As on Si's site next to interstitial O in α-quartz SiO2 [P3221] (charge 0, spin 1/2, about C1 symmetry, nucleus: Si with 4 O at 1.60 to 1.61 Å, 3.57 Å from the atom with the most spin) was studied in DD-PBE0 on HSE06 geometries (remark: the isotropic part lacks core polarization), where its Si-29 contact hyperfine constant equals 2.02 MHz and its b(²⁹Si) (A∥ = a + 2b) equals -0.28 MHz.